Simulation summary

| formula | system | functional | remark | thermochemical threshold E_th(0 K) [eV] |
|---|---|---|---|---|
| gas-phase dissociative ionization e⁻ + RhMe(CO)4 → Rh(CO)4 + CH3⁺ + 2 e⁻ | - | r²SCAN-D4//ωB97X-D3(BJ) | not checked against measurements | 11.98 |
| the gas-phase dissociative electron attachment e⁻ + SbPhCl2 → SbCl2 + Ph⁻ | - | ωB97M-V//ωB97X-D3(BJ) | not checked against measurements | 1.80 |
| Cl⁺ fragment ion production via e⁻ + ZnCl(NSi₂H₆) → Zn(NSi₂H₆) + Cl⁺ + 2e⁻ in the gas phase | - | r²SCAN-D4//ωB97X-D3(BJ) | not checked against measurements | 17.51 |
| F⁺ fragment ion production via e⁻ + TiF₃(OH) → TiF₂(OH) + F⁺ + 2e⁻ in the gas phase | - | ωB97M-V//ωB97X-D3(BJ) | not checked against measurements | 23.02 |
| In(PH₃)⁻ + Cl dissociation channel of electron attachment to an isolated InCl(PH₃) molecule | - | ωB97M-V//ωB97X-D3(BJ) | not checked against measurements | 4.26 |
| gas-phase dissociative ionization e⁻ + Te(vinyl) → Te + C2H3⁺ + 2 e⁻ | - | B2GP-PLYP-D3(BJ)//ωB97X-D3(BJ) | not checked against measurements | 11.21 |
| the gas-phase dissociative electron attachment e⁻ + W(O)Me2 → W(O)Me⁻ + CH3 | - | B2GP-PLYP-D3(BJ)//ωB97X-D3(BJ) | not checked against measurements; a ground state's spin is unsure | 1.96 |
| the gas-phase dissociative electron attachment e⁻ + CH2C≡CH → C2H + CH2⁻ | parent molecule: propargyl radical | ωB97M-V//ωB97X-D3(BJ) | not checked against measurements | 5.79 |